Relaxed structures from a DFT study of Cd on In's site at the In core of the 90° Shockley partial in InP (F-43m)

They can include metastable forms and reference structures, such as a clean host or a free molecule. Learned potentials proposed many of the starting structures, and made any amorphous part.

The defect in the dipole's cell (CdIn287P288, charge -1), relaxed in r2SCAN:
576
Lattice="20.4103 -20.5032 0.021 22.9027 20.5032 -0.0398 0 0 16.707" pbc="T T T"
P 16.282 -14.095 0.014
In 18.698 -13.241 0.012
P 11.418 -10.674 0.025
P 18.675 -10.678 0.009
In 21.088 -9.824 0.007
P 21.134 -7.264 0.007
P 28.298 -7.266 0
In 8.95 -6.396 0.017
In 23.543 -6.399 0.002
In 30.7 -6.428 0.016
P 30.766 -3.874 -0.004
P 37.689 -3.913 -0.002
P 8.858 -3.838 0.018
P 23.685 -3.84 -0.003
In 3.984 -2.988 0.011
In 18.919 -2.983 -0.002
P 3.622 -0.437 0.024
P 36.884 2.934 -0.001
P 7.965 3.014 -0.003
P 22.062 2.987 -0.012
P 15.01 3.117 -0.003
In 39.292 3.845 -0.02
In 17.385 3.91 0.007
In 24.485 3.859 -0.016
P 24.597 6.416 -0.008
P 31.883 6.353 0.033
P 17.448 6.452 0.008
In 34.307 7.24 -0.003
In 12.671 7.28 -0.012
In 19.839 7.29 -0.002
In 27.021 7.256 -0.004
P 12.655 9.815 -0.01
P 19.846 9.84 0.002
P 27.052 9.82 -0.008
In 15.052 10.648 0.03
In 22.243 10.696 -0.009
In 29.472 10.671 0.005
P 29.438 13.237 -0.014
P 22.191 13.253 -0.014
In 17.392 14.047 -0.006
In 24.594 14.104 -0.019
P 24.475 16.663 -0.035
In 19.636 17.501 -0.028
In 8.244 0.461 0.086
In 31.879 3.767 0.095
P 15.008 13.189 0.076
In 33.162 -3.053 0.241
In 14.523 0.608 0.223
P 33.912 -0.616 0.849
In 12.063 0.6 1.56
P 35.992 -0.596 1.794
In 12.677 -6.32 2.043
P 12.766 -3.743 1.957
P 30.02 -0.492 1.99
In 25.368 0.441 1.989
In 40.871 0.442 2.046
P 11.437 3.054 2.047
In 23.23 17.512 2.05
P 22.881 20.062 2.024
P 17.634 -17.51 2.098
In 20.039 -16.652 2.095
P 19.919 -14.096 2.095
P 27.088 -14.047 2.074
In 15.028 -13.273 2.103
In 22.322 -13.242 2.091
P 15.036 -10.688 2.096
P 22.288 -10.685 2.09
P 29.45 -10.655 2.086
In 31.865 -9.878 2.092
In 10.215 -9.777 2.118
In 17.461 -9.825 2.099
In 24.686 -9.82 2.089
P 17.512 -7.256 2.102
P 24.718 -7.266 2.088
P 31.849 -7.348 2.088
P 10.234 -7.188 2.105
In 19.939 -6.403 2.096
In 27.118 -6.415 2.083
P 27.217 -3.861 2.073
P 5.232 -3.824 2.111
P 20.087 -3.842 2.099
In 36.518 -3.097 2.103
In 22.514 -2.968 2.081
In 29.616 -3.028 2.079
In 7.653 -2.925 2.135
In 15.286 -2.931 2.069
P 15.9 -0.441 2.123
P 22.918 -0.427 2.056
In 4.794 0.437 2.132
In 18.273 0.428 2.111
P 4.401 2.981 2.076
P 18.511 2.984 2.091
P 25.703 2.988 2.06
In 35.55 3.702 2.091
In 28.167 3.812 2.065
In 6.755 3.915 2.052
In 20.904 3.856 2.087
In 13.802 3.955 2.063
P 35.51 6.31 2.072
P 21.008 6.413 2.087
P 28.243 6.384 2.077
P 13.85 6.487 2.091
In 30.679 7.229 2.125
In 9.064 7.315 2.053
In 16.255 7.276 2.097
In 23.41 7.278 2.084
P 16.25 9.818 2.112
P 23.439 9.838 2.082
P 30.705 9.815 2.093
In 18.641 10.675 2.092
In 25.85 10.692 2.081
P 18.587 13.225 2.091
P 25.815 13.255 2.074
In 20.974 14.092 2.075
In 28.23 14.116 2.079
P 20.846 16.645 2.058
In 34.231 -6.513 2.209
P 7.235 -0.383 2.242
P 33.037 2.871 2.231
P 34.168 -3.984 2.361
In 32.354 0.386 2.613
P 12.356 -0.436 3.908
In 28.819 0.42 4.034
In 37.13 0.414 3.996
In 11.647 -2.896 4.103
P 26.422 -0.437 4.133
P 39.618 -0.438 4.08
P 14.934 2.976 4.132
P 7.887 3.109 4.146
In 39.291 3.834 4.142
In 10.272 3.963 4.13
P 10.261 6.499 4.131
P 24.439 16.643 4.144
In 19.647 17.529 4.141
P 21.23 -17.52 4.187
In 23.623 -16.656 4.185
P 16.282 -14.104 4.185
P 23.509 -14.104 4.183
In 18.698 -13.248 4.182
In 25.898 -13.24 4.178
P 11.422 -10.689 4.196
P 18.678 -10.686 4.182
P 25.855 -10.692 4.179
In 28.248 -9.851 4.176
In 13.835 -9.781 4.18
In 21.09 -9.83 4.18
P 21.135 -7.271 4.179
P 28.247 -7.316 4.175
P 13.863 -7.195 4.164
In 30.662 -6.576 4.18
In 16.31 -6.371 4.19
In 23.541 -6.402 4.175
In 9.032 -6.249 4.192
P 30.639 -4.06 4.151
P 37.707 -3.891 4.2
P 16.429 -3.805 4.201
P 23.676 -3.847 4.17
P 9.071 -3.638 4.193
In 3.936 -2.997 4.182
In 18.895 -2.967 4.186
In 26.083 -2.983 4.16
P 3.536 -0.453 4.155
P 19.346 -0.435 4.243
In 1.132 0.431 4.152
In 14.745 0.405 4.217
In 21.777 0.436 4.181
P 29.355 2.942 4.177
P 22.086 2.986 4.169
P 36.863 2.966 4.164
In 17.322 3.837 4.17
In 24.508 3.852 4.155
P 31.879 6.345 4.234
P 17.413 6.394 4.183
P 24.617 6.416 4.164
In 34.311 7.222 4.165
In 12.661 7.304 4.175
In 19.809 7.255 4.174
In 27.039 7.273 4.162
P 12.646 9.838 4.175
P 19.829 9.81 4.176
P 27.081 9.844 4.163
In 15.056 10.63 4.207
In 22.225 10.678 4.17
In 29.504 10.722 4.173
P 22.174 13.234 4.164
P 29.512 13.306 4.158
In 17.393 14.062 4.184
In 24.575 14.088 4.158
In 31.86 3.758 4.315
P 15.027 13.163 4.251
In 32.934 -3.107 4.441
In 8.379 0.591 4.354
P 32.243 -0.632 5.083
In 10.854 0.599 5.647
P 30.166 -0.636 5.942
In 29.58 -3.125 6.227
In 7.61 -2.933 6.248
P 36.141 -0.482 6.15
In 40.836 0.429 6.169
P 11.44 3.044 6.183
In 28.133 3.847 6.24
In 6.751 3.897 6.249
In 13.831 3.866 6.23
P 13.841 6.42 6.243
In 9.065 7.3 6.224
P 25.802 13.235 6.243
In 28.216 14.092 6.237
P 20.838 16.649 6.235
In 23.223 17.517 6.231
P 22.866 20.067 6.2
P 17.61 -17.518 6.276
In 20.019 -16.661 6.276
P 19.906 -14.102 6.276
P 27.086 -14.06 6.277
In 15.071 -13.232 6.276
In 22.31 -13.248 6.273
P 15.054 -10.661 6.266
P 22.278 -10.691 6.273
P 29.451 -10.664 6.263
In 31.858 -9.861 6.286
In 10.219 -9.782 6.281
In 17.478 -9.818 6.27
In 24.676 -9.828 6.267
P 17.526 -7.256 6.266
P 24.704 -7.276 6.267
P 31.846 -7.327 6.291
P 10.234 -7.191 6.274
In 19.949 -6.404 6.269
In 27.106 -6.443 6.268
In 12.672 -6.312 6.273
P 5.203 -3.856 6.256
P 27.183 -3.894 6.26
P 20.095 -3.848 6.266
P 12.742 -3.726 6.282
In 22.52 -2.976 6.262
In 36.503 -3.023 6.271
In 15.246 -2.919 6.311
P 6.983 -0.444 6.258
P 22.921 -0.437 6.275
In 4.62 0.427 6.27
In 18.121 0.433 6.324
In 25.334 0.456 6.251
P 4.385 2.984 6.258
P 18.488 2.977 6.262
P 25.685 3 6.255
In 20.894 3.841 6.253
In 35.639 3.832 6.282
P 21.001 6.401 6.26
P 28.233 6.41 6.259
P 35.558 6.398 6.258
In 16.236 7.254 6.271
In 23.407 7.263 6.251
In 30.669 7.254 6.301
P 16.243 9.8 6.293
P 23.434 9.823 6.255
P 30.702 9.832 6.267
In 18.635 10.657 6.264
In 25.846 10.674 6.251
P 18.589 13.206 6.263
In 20.969 14.093 6.251
In 34.239 -6.509 6.353
P 34.185 -3.975 6.45
P 15.664 -0.383 6.44
P 33.218 2.934 6.408
In 33.814 0.439 6.8
P 10.557 -0.447 8.003
In 29.111 0.428 8.169
In 37.35 0.389 8.212
P 13.89 -7.23 8.342
P 30.766 -3.875 8.349
P 8.857 -3.83 8.345
In 26.092 -2.958 8.342
In 11.273 -2.914 8.268
P 26.613 -0.433 8.264
P 39.755 -0.448 8.301
In 8.185 0.42 8.298
In 21.734 0.438 8.349
P 7.948 2.986 8.308
P 29.391 2.971 8.305
P 15.007 3.101 8.34
In 39.29 3.844 8.336
In 10.297 3.931 8.261
In 24.485 3.858 8.343
P 24.597 6.414 8.347
P 10.258 6.466 8.301
In 34.308 7.239 8.349
In 12.665 7.267 8.325
In 19.833 7.284 8.349
P 12.651 9.803 8.337
P 27.052 9.819 8.346
In 22.236 10.688 8.343
P 22.181 13.244 8.339
P 29.439 13.236 8.335
In 17.389 14.043 8.347
In 24.583 14.093 8.331
P 24.455 16.65 8.318
In 19.633 17.499 8.327
P 21.229 -17.52 8.367
In 23.619 -16.653 8.363
P 16.282 -14.096 8.37
P 23.516 -14.097 8.362
In 18.698 -13.242 8.368
In 25.899 -13.205 8.354
P 11.419 -10.676 8.376
P 18.674 -10.679 8.365
P 25.875 -10.659 8.357
In 13.841 -9.804 8.36
In 21.087 -9.824 8.362
In 28.277 -9.816 8.353
P 21.133 -7.264 8.362
P 28.298 -7.268 8.356
In 8.952 -6.39 8.361
In 16.33 -6.398 8.361
In 23.542 -6.399 8.358
In 30.699 -6.429 8.369
P 37.687 -3.917 8.351
P 16.474 -3.842 8.362
P 23.684 -3.84 8.353
In 3.961 -3.002 8.35
In 18.92 -2.987 8.362
P 3.522 -0.462 8.38
P 19.32 -0.449 8.383
In 1.104 0.428 8.353
P 36.882 2.933 8.355
P 22.061 2.985 8.351
In 31.879 3.767 8.448
In 17.382 3.902 8.352
P 17.441 6.444 8.359
P 31.884 6.353 8.386
In 27.021 7.255 8.351
P 19.84 9.833 8.355
In 15.047 10.641 8.38
In 29.473 10.671 8.357
P 15.005 13.184 8.428
In 33.163 -3.055 8.594
In 14.532 0.592 8.554
P 33.912 -0.618 9.202
In 12.019 0.629 9.768
P 35.991 -0.599 10.146
P 12.734 -3.707 10.306
P 30.021 -0.493 10.341
In 25.367 0.441 10.349
P 11.447 3.072 10.337
P 27.098 -14.069 10.431
In 22.318 -13.241 10.449
P 22.287 -10.685 10.447
P 29.454 -10.679 10.436
In 31.864 -9.886 10.44
In 24.685 -9.821 10.446
P 31.847 -7.354 10.439
P 24.719 -7.268 10.443
P 10.233 -7.19 10.449
In 27.118 -6.417 10.439
In 12.667 -6.293 10.396
P 27.218 -3.863 10.427
In 22.514 -2.971 10.439
In 29.617 -3.03 10.432
In 15.261 -2.934 10.425
P 22.92 -0.43 10.424
In 4.714 0.429 10.434
In 40.86 0.439 10.416
P 4.415 2.98 10.427
P 18.486 2.979 10.448
P 25.702 2.987 10.417
In 35.549 3.702 10.445
In 20.886 3.849 10.443
In 28.166 3.812 10.419
In 6.779 3.892 10.367
In 13.812 3.968 10.398
P 35.509 6.309 10.426
P 20.998 6.406 10.44
P 28.242 6.384 10.432
P 13.846 6.495 10.435
In 9.079 7.286 10.394
In 16.254 7.277 10.448
In 23.402 7.271 10.438
P 23.432 9.831 10.435
P 30.705 9.814 10.446
In 18.639 10.673 10.445
In 25.844 10.683 10.433
P 18.585 13.222 10.445
P 25.805 13.245 10.424
In 20.971 14.089 10.429
In 28.22 14.097 10.427
P 20.842 16.643 10.414
In 23.227 17.509 10.405
P 22.868 20.058 10.41
P 17.631 -17.512 10.457
In 20.035 -16.652 10.457
P 19.916 -14.096 10.453
In 15.026 -13.274 10.459
P 15.035 -10.69 10.454
In 10.216 -9.779 10.467
In 17.46 -9.827 10.455
P 17.513 -7.259 10.462
In 19.939 -6.407 10.453
P 5.211 -3.844 10.453
P 20.088 -3.847 10.46
In 36.517 -3.1 10.456
In 7.643 -3.007 10.475
P 7.173 -0.456 10.457
P 15.809 -0.434 10.529
In 18.204 0.427 10.493
In 30.679 7.229 10.478
P 16.249 9.818 10.464
In 34.229 -6.517 10.562
P 33.037 2.871 10.585
P 34.166 -3.988 10.715
In 32.353 0.386 10.964
P 11.987 -0.327 12.218
In 11.606 -2.846 12.449
P 39.612 -0.439 12.448
In 28.822 0.42 12.385
In 37.124 0.413 12.354
P 21.246 -17.521 12.541
In 23.638 -16.655 12.538
P 16.28 -14.106 12.541
P 23.514 -14.105 12.537
In 18.695 -13.248 12.539
In 25.905 -13.248 12.529
P 11.42 -10.687 12.549
P 18.677 -10.688 12.537
P 25.86 -10.7 12.531
In 28.255 -9.863 12.526
In 13.83 -9.773 12.531
In 21.089 -9.832 12.535
P 21.137 -7.274 12.534
P 28.249 -7.327 12.527
P 13.856 -7.184 12.511
In 30.663 -6.581 12.532
In 16.306 -6.367 12.545
In 23.542 -6.404 12.528
In 9.026 -6.284 12.541
P 30.639 -4.064 12.503
P 23.679 -3.85 12.523
P 9.06 -3.676 12.531
In 3.946 -3.005 12.536
In 18.883 -2.97 12.54
In 26.086 -2.985 12.513
P 3.579 -0.453 12.53
P 26.429 -0.44 12.485
In 1.156 0.43 12.52
In 14.503 0.418 12.549
In 21.755 0.434 12.536
In 7.991 0.647 12.538
P 29.356 2.942 12.53
P 14.885 2.981 12.492
P 22.075 2.983 12.523
P 36.861 2.965 12.519
P 7.963 3.139 12.505
In 17.289 3.827 12.526
In 24.499 3.849 12.508
In 39.288 3.833 12.499
In 10.39 3.929 12.475
P 17.402 6.388 12.536
P 24.611 6.413 12.518
P 10.269 6.469 12.483
In 19.8 7.25 12.527
In 34.31 7.224 12.519
In 12.663 7.306 12.526
In 27.034 7.269 12.516
P 12.645 9.839 12.526
P 19.827 9.807 12.529
P 27.076 9.84 12.517
In 22.223 10.676 12.524
In 29.499 10.713 12.527
P 22.176 13.234 12.518
P 29.502 13.297 12.51
In 17.392 14.062 12.538
In 24.577 14.087 12.511
P 24.446 16.645 12.498
In 19.647 17.528 12.497
P 37.706 -3.892 12.555
P 16.415 -3.803 12.556
P 19.317 -0.435 12.601
P 31.878 6.346 12.587
In 15.056 10.629 12.56
P 15.026 13.163 12.604
In 31.86 3.759 12.668
In 32.933 -3.11 12.795
P 32.243 -0.634 13.436
P 30.166 -0.639 14.293
Cd 11.321 0.619 14.444
P 36.134 -0.483 14.506
In 40.849 0.431 14.526
P 17.617 -17.517 14.628
In 20.028 -16.662 14.628
P 19.908 -14.104 14.629
P 27.104 -14.064 14.625
In 15.068 -13.23 14.628
In 22.312 -13.249 14.626
P 15.051 -10.659 14.614
P 22.279 -10.692 14.625
P 29.457 -10.674 14.615
In 31.861 -9.861 14.642
In 10.218 -9.784 14.637
In 17.476 -9.817 14.623
In 24.677 -9.829 14.616
P 17.525 -7.257 14.617
P 24.705 -7.278 14.619
P 31.847 -7.328 14.645
P 10.231 -7.193 14.632
In 19.949 -6.406 14.62
In 27.108 -6.446 14.617
In 12.664 -6.296 14.616
P 20.095 -3.851 14.614
P 27.184 -3.897 14.612
P 5.223 -3.84 14.616
P 12.716 -3.704 14.621
In 29.581 -3.128 14.58
In 7.655 -2.989 14.599
In 22.519 -2.979 14.613
In 36.502 -3.023 14.625
P 7.175 -0.438 14.643
P 22.926 -0.44 14.615
In 4.724 0.433 14.617
In 25.337 0.456 14.599
P 4.421 2.983 14.604
P 18.466 2.976 14.614
P 25.684 2.999 14.605
P 11.458 3.118 14.599
In 20.879 3.838 14.604
In 28.132 3.847 14.592
In 35.637 3.833 14.636
In 6.784 3.898 14.642
In 13.845 3.921 14.606
P 20.996 6.4 14.613
P 28.232 6.409 14.612
P 35.556 6.399 14.612
P 13.851 6.463 14.604
In 9.087 7.288 14.583
In 16.251 7.273 14.628
In 23.403 7.264 14.604
P 16.25 9.815 14.648
P 23.435 9.826 14.608
P 30.7 9.831 14.622
In 18.643 10.666 14.618
In 25.847 10.679 14.605
P 18.595 13.214 14.617
P 25.809 13.243 14.597
In 20.976 14.099 14.605
In 28.224 14.098 14.594
P 20.846 16.654 14.589
In 23.233 17.52 14.587
P 22.888 20.07 14.562
In 34.24 -6.509 14.707
In 15.223 -2.906 14.661
P 15.559 -0.356 14.75
In 18.046 0.436 14.655
In 30.668 7.253 14.655
P 34.185 -3.975 14.804
P 33.217 2.934 14.762
In 33.808 0.439 15.156
In 29.114 0.427 16.522
P 10.575 -0.494 16.555
P 26.616 -0.433 16.613
P 39.754 -0.448 16.648
In 37.348 0.389 16.563
P 21.242 -17.522 16.713
In 23.632 -16.658 16.715
P 23.523 -14.1 16.709
In 25.902 -13.2 16.702
P 25.877 -10.655 16.703
In 13.84 -9.803 16.708
In 28.279 -9.814 16.7
P 13.888 -7.229 16.681
In 16.328 -6.394 16.706
P 16.472 -3.837 16.698
In 11.283 -2.953 16.66
In 26.093 -2.959 16.693
P 19.321 -0.445 16.684
In 1.171 0.428 16.695
In 21.736 0.44 16.678
P 29.392 2.97 16.657
In 10.319 3.959 16.682
P 10.262 6.491 16.683
